PBEsol on r2SCAN+rVV10 geometries gives a zero-bias MIM junction of FE Hf0.5Zr0.5O2(001) (Pca2_1) with Mo(110) on both sides (8 cation planes thick, ordered alloy, bcc Mo strained to fit the film, abrupt single-domain model, polarization counted from cubic fluorite, with Mg in place of all the outermost cations and 1 O removed for each outermost cation at its top interface) (remark: not checked against measurements) a difference between the polarities in the two interfaces' mean electron barrier (polarized up minus down) of 0.07 eV and an energy difference between the polarities (polarized up minus down) of -0.25 J/m². TASK on r2SCAN+rVV10 geometries predicts that a zero-bias MIM junction of FE Hf0.5Zr0.5O2(111) (Pca2_1) with Ru(0001) on both sides (6 cation planes thick, ordered alloy, hcp Ru strained to fit the film, abrupt single-domain model, polarization counted from cubic fluorite, with Sc in place of all the outermost cations and 1/2 O removed for each outermost cation at its top interface) (remark: not checked against measurements) has a difference between the polarities in the two interfaces' mean electron barrier (polarized up minus down) of -0.12 eV. TASK on r2SCAN+rVV10 geometries predicts that a ferroelectric Pca2_1 Hf0.5Zr0.5O2(001) film sandwiched between O-terminated RuO2(100) electrodes under short-circuit conditions (8 cation planes thick, ordered alloy, rutile RuO2 strained to fit the film, abrupt single-domain model, polarization counted from cubic fluorite, with 1/2 O removed and 1/2 N added for each outermost cation at its top interface) (remark: not checked against measurements; an electrode reconstructed; sensitive to spin) has a difference between the polarities in the two interfaces' mean electron barrier (polarized up minus down) of 0.46 eV. PBEsol on r2SCAN+rVV10 geometries predicts that a shorted capacitor of polar (Pca21) Hf0.5Zr0.5O2 (001) between Ti-ended TiN(111) electrodes (8 cation planes thick, ordered alloy, rock-salt TiN strained to fit the film, abrupt single-domain model, polarization counted from cubic fluorite, with Ru in place of the metal of the electrode's first plane at its top interface) (remark: not checked against measurements) has a difference between the polarities in the two interfaces' mean electron barrier (polarized up minus down) of 0.95 eV and an energy difference between the polarities (polarized up minus down) of -1.19 J/m². PBEsol on r2SCAN+rVV10 geometries predicts that the TiN/Al0.67Sc0.33N/TiN stack in short circuit ((0001)-oriented wurtzite film, Ti-terminated (111) electrodes) (8 cation planes thick, ordered alloy with zigzag chains of the rarer cation, rock-salt TiN strained to fit the film, abrupt single-domain model, with Al in place of all the outermost cations at its top interface) (remark: not checked against measurements; the electrode is strained by up to 5.6%) has a difference between the polarities in the two interfaces' mean electron barrier (polarized up minus down) of -0.12 eV and an energy difference between the polarities (polarized up minus down) of 0.14 J/m².